Computed values

Crystal & Symmetry & System & Functional & Remark & E_form [eV per atom] \\
\hline
magnesium manganese oxide MgMn₂O₈ & P3̄m1 & 2D sheet, 1-layer & DFT-LDA & doubtful: it includes the strain energy of another functional's geometry & -1.6 \\
Y₂BiSbO₆ & R3 & - & hybrid DFT (HSE06) & doubtful & -2.5 \\
Hf2TaW3Sn2 & Cm & - & DFT (r2SCAN) & doubtful: it includes the strain energy of another functional's geometry & 0.0 \\
pseudobrookite Ga₂TiO₅ & - & - & DFT (PBEsol) & - & -2.4 \\
titanium gallium fluoride TiGa₂F₈ & C2/m & - & DFT (PBEsol) & - & -2.8 \\
Sc2TiAs3 & I4/mmm & - & DFT (r2SCAN) & - & -1.4 \\
palladium indium antimonide Pd₆InSb & I4/mmm & - & optB86b-vdW & doubtful: it includes the strain energy of another functional's geometry & -0.3 \\
NbWMo₂Si₂Ge₆ & Imm2 & - & r2SCAN-L & - & -0.1 \\